Simulation summary

Crystal; Symmetry; Functional; Frequency of the lowest Γ-point optical mode (negative values denote imaginary frequencies) [cm-1]
Cd5Zn2Se3Te4; Imm2, #44; PET-MAD-S 1.6 (machine-learned potential); -112.0
Ti3MoC4 (titanium molybdenum carbide); R-3m, #166; PET-MAD-S 1.6 (machine-learned potential); 88.47